aminated (001) facet of monoclinic HfO2 with bridge sites occupied by NH2 at 3.8 groups/nm² and OH at 3.8 groups/nm², reaction N-H* + MoO2Cl2 → N-MoO2Cl* + HCl, simulation cell cross-section 1.06 nm²; r2SCAN+rVV10 (remark: the slab has a lower form); r(Mo–N) for the bond formed, product structure: 2.06 Å